Calculations on W incorporated on the Zr sublattice in baddeleyite (zirconia) (charge 0, spin 1, about C1 symmetry, nucleus: Zr with 7 O at 2.05 to 2.28 Å, 3.44 Å from the atom with the most spin) with HSE06 hybrid DFT (remark: not checked against measurements) yield an e²qQ/h (⁹¹Zr) of -21.4 MHz and an electric field gradient asymmetry parameter of 0.23.